Computed values

orthorhombic Ag₂BaSe₂ (Pnma) was studied in HSE06+D3, where its calculated min. direct gap equals 1.19 eV, its calculated Eg (with SOC) equals 1.15 eV, its D_calc equals 6.92 g/cm3 and its formation energy with respect to competing phases equals -22 meV atom⁻¹.